* thermal AB-cycle ALD of RhAl (A = Rh(CH2CHCH2)3, B = Al(CH3)3) on Al/Rh-terminated RhAl(110), doses: 10 Pa for 2 s then 100 Pa for 10 s, with 5 s purges: a mean-field microkinetic model on r2SCAN+rVV10//rev-vdW-DF2 (worse than guessing on published processes) (remark: this model missed its lab check; the model has no sink for the precursor's carbon, so any that stays limits growth; no growth of RhAl, with solid C favoured; that may be false, as this functional puts deposition too far uphill) net growth per cycle of aluminum at a deposition temperature of 100 °C 0.00 atoms/nm², net growth per cycle of rhodium at a deposition temperature of 100 °C 0.00 atoms/nm², net growth per cycle of aluminum at a deposition temperature of 200 °C 0.00 atoms/nm², net growth per cycle of rhodium at a deposition temperature of 200 °C 0.00 atoms/nm²